Calculated properties

Within GGA-PBEsol, orthorhombic HfTa2AlC4 (hafnium tantalum aluminum carbide) [#47] is found to have a density of states within about 0.2 eV of the Fermi energy of 0.211 states/eV per atom, a G_Hill of 195.9 GPa, an E_Hill of 478.4 GPa, a polycrystalline Poisson's ratio ν (Hill average) of 0.221, a vL (polycrystal) of 6.840 km/s and a polycrystalline transverse sound velocity of 4.094 km/s. Pb2CdSnS4 [R3m] was studied in OFR2, where its V/N equals 23.8 Å³ per atom. Within PET-MAD-S 1.6 (machine-learned potential), Sr2Mg2Au2Si3Ge [C2] is found to have a formation enthalpy of -0.54 eV atom⁻¹. Within GGA-PBEsol, tetragonal Zr2Pt2GaSb (zirconium platinum gallium antimonide) [#122] ([110] axis strained uniaxially by +2.4%) is found to have a strain energy of 6.277 meV per atom and a uniaxial normal stress (compression negative) of 4.156 GPa. Within HSE, monoclinic Li2CrOCl5 [#8] is found to have a V/N of 22.8 Å³ per atom. YFClI [R3m] was studied in SevenNet-l3i5+D3(BJ) (machine-learned potential), where its G_Hill equals 10.95 GPa, its E_Hill equals 28.45 GPa, its elastic constant C11 equals 82.40 GPa, its elastic constant C12 equals 42.37 GPa, its elastic constant C13 equals 3.04 GPa and its elastic constant C33 equals 19.62 GPa. Within HSE, hexagonal ReAlB4 (rhenium aluminum boride) [#191] is found to have a minimum optical phonon frequency ω_min at the Γ point (imaginary modes negative) of -56.78 cm^-1. Within HISS, monoclinic FrAu2CuSe2 (francium gold copper selenide) [#12] is found to have a calculated smallest direct gap of 2.640 eV. tetragonal HfVAl6 intermetallic [#123] was studied in GGA-PBEsol (remark: without LO-TO splitting), where its highest-frequency Γ mode without LO–TO splitting equals 358 cm^-1. Within LDA, tetragonal CaTiPt2Sn intermetallic [#119] (at the lattice parameters of CaTiPt2Al) is found to have a density of states within about 0.2 eV of the Fermi energy of 0.654 states/eV per atom. Cs2PbCl4Br2 [I4/mmm] (on the lattice of Cs2GeCl4Br2) was studied in GGA-PBEsol, where its minimum optical phonon frequency ω_min at the Γ point (imaginary modes negative) equals 34.82 cm^-1. tetragonal CaCuN (calcium copper nitride) [#131] was studied in MACE-MPA-0 (machine-learned potential), where its formation enthalpy equals -0.57 eV atom⁻¹. NbZn2Mg [P4/mmm] was studied in GGA-PBEsol (remark: without LO-TO splitting), where its highest-frequency Γ mode without LO–TO splitting equals 322 cm^-1. monoclinic K2Li2ThS4 (potassium lithium thorium sulfide) [#12] was studied in r²SCAN, where its a-axis lattice constant equals 14.98 Å, its lattice parameter b equals 4.152 Å, its lattice parameter c equals 7.534 Å, its mass per unit volume equals 3.427 g/cc, its ⟨dNN⟩ equals 2.674 Å and its lattice angle β of the conventional cell equals 110.7 deg. Within r²SCAN, CaHN [I4mm] is found to have a V/N of 11.7 Å³ per atom. Within r²SCAN, orthorhombic NbCuNi6 intermetallic [#65] (-3% (001) biaxial strain) is found to have an a-axis lattice constant of 4.946 Å, a lattice parameter b of 6.793 Å, a lattice parameter c of 5.268 Å, a mass per unit volume of 9.543 g/cc, a ⟨dNN⟩ of 2.456 Å and a minimum first-shell distance around Nb of 2.473 Å. Within LDA, monoclinic KNaZr2O6 (potassium sodium zirconium oxide) [#8] (remark: doubtful) is found to have a hole conductivity effective mass (directional harmonic mean) of 4.839 m₀. Within GGA-PBEsol, orthorhombic BeZn4Se3Te2 [#44] is found to have a formation enthalpy of -0.54 eV atom⁻¹. tetragonal MgAg2SiS4 [#111] was studied in AM05, where its formation enthalpy equals -0.63 eV atom⁻¹. Within LDA, cubic AgIn2 intermetallic [#225] is found to have a density of states within about 0.4 eV of the Fermi energy of 0.346 states/eV per atom. Within PBEsol+SOC, TaIrCu2 [I4/mmm] (remark: doubtful: it includes the strain energy of another functional's geometry) is found to have a formation enthalpy of -0.16 eV atom⁻¹. Within r²SCAN, trigonal GaB2NAs2 [#156] is found to have a minimum optical phonon frequency ω_min at the Γ point (imaginary modes negative) of 111.0 cm^-1, a directionally averaged lattice thermal conductivity κL at room temperature of 119.1 W/mK, a lattice thermal conductivity perpendicular to the c axis at room temperature of 136.5 W/mK, a lattice thermal conductivity κL along c at room temperature of 84.33 W/mK and an average lattice thermal conductivity of the isotopically pure crystal at room temperature of 132.8 W/mK. Within r²SCAN, rhombohedral Na2ScO6Cl [#148] is found to have a calculated bandgap energy of 1.56 eV. Within PET-MAD-S 1.6 (machine-learned potential), rhombohedral CsNbI6 (cesium niobium iodide) [#166] (remark: without LO-TO splitting) is found to have a highest-frequency Γ mode without LO–TO splitting of 164 cm^-1. monoclinic Zn3SSeTe [#8] (sheared by +2.25% between the [001] and [010] axes) was studied in r2SCANh, where its calculated smallest direct gap equals 2.196 eV. Within PET-OMAD-S (machine-learned potential), Hf3ZrZn2In2 [I4mm] is found to have a V/N of 19.2 Å³ per atom. Within SCAN, tetragonal Zn2LaInSi (zinc lanthanum indium silicide) [#107] (at the lattice parameters of Mg2LaInSi) is found to have a calculated bandgap energy of 0.00 eV. Within r2SCAN-L, rhombohedral Cd3HgSb4As4 [#160] (+3% (0001) biaxial strain) (remark: doubtful) is found to have a strain energy of 8.073 meV per atom. B20 PtAl [P213] was studied in r2SCAN-L, where its V/N equals 14.7 Å³ per atom. orthorhombic Pt4AgTiCu4 intermetallic [#47] (under 10 GPa pressure) was studied in GGA-PBEsol, where its V/N equals 13.2 Å³ per atom. Within v2-sregTM, rhombohedral Cd2ScIn3O8 (cadmium scandium indium oxide) [#166] is found to have a conduction-band effective mass of 0.23 m₀. rhombohedral Sc3C (scandium carbide) [#167] was studied in MS1, where its calculated bandgap energy equals 0.00 eV.